DFT results

At the r2SCAN meta-GGA level, O at the C position in triclinic Si3C (space group P-1, triclinic) (1 in 8) shows a mean distance from the doped site to its nearest neighbour of 1.443 Å and a change in volume per atom of -0.930 %. At the DFT (PBEsol) level, Cl at the Se position in rhombohedral CuCNSe (space group R3m, rhombohedral) (1 in 8) shows a mean distance from the doped site to its nearest neighbour of 1.602 Å and a change in volume per atom of 4.152 %. According to DFT (PBE), Te at the Br position in cubic Rb2SnBr6 (16.7% Te) has a mean distance from the doped site to its nearest neighbour of 2.797 Å and a change in volume per atom of 0.562 %. According to DFT-LDA, Se at the Br position in vacancy-ordered double perovskite K2PtBr6 (space group Fm-3m, cubic) (1 in 24) has a mean distance from the doped site to its nearest neighbour of 2.433 Å and a change in volume per atom of -0.553 %. At the r2SCAN meta-GGA level, N substituting for O (1-fold site) in VMoO5 (space group P4/n) (10% N) shows a mean distance from the doped site to its nearest neighbour of 1.583 Å. At the DFT (PBEsol) level, Se at the Br position in cubic Cs2SnBr6 (16.7% Se) shows a mean distance from the doped site to its nearest neighbour of 2.572 Å and a change in volume per atom of -3.120 %. According to DFT (PBEsol), Cl at the O position (1-fold site) in rhombohedral Ga3PO7 (space group R3m, rhombohedral) (1 in 21) has a mean distance from the doped site to its nearest neighbour of 2.059 Å and a change in volume per atom of 5.301 %. According to r2SCAN meta-GGA, Te at the I position in vacancy-ordered double perovskite Cs2PtI6 (16.7% Te) has a mean distance from the doped site to its nearest neighbour of 2.645 Å and a change in volume per atom of -1.824 %. At the DFT (PBE) level, Ga at the C position in orthorhombic LiC (space group Immm, orthorhombic) (1 in 16) (remark: doubtful) shows a mean distance from the doped site to its nearest neighbour of 1.796 Å. At the DFT (PBEsol) level, P at the O position in tetragonal RbTlO (space group P4/nmm, tetragonal) (1 in 8) shows a mean distance from the doped site to its nearest neighbour of 2.731 Å and a change in volume per atom of -7.360 %. According to DFT (PBE), Ba substituting for K (6-fold site) in Rb2K2OBr2 (space group Imm2) (10% Ba) (remark: doubtful) has a mean distance from the doped site to its nearest neighbour of 2.329 Å. According to DFT (PBE), N at the O position (next to 1 Mo) in tetragonal WMoO6 (space group P4/n, tetragonal) (1 in 24) has a mean distance from the doped site to its nearest neighbour of 1.716 Å. According to DFT-LDA, F substituting for O (site 1 of 2) in Rb3TaO8 (space group I-42m) (1 in 16) has a mean distance from the doped site to its nearest neighbour of 2.034 Å and a change in volume per atom of 5.322 %.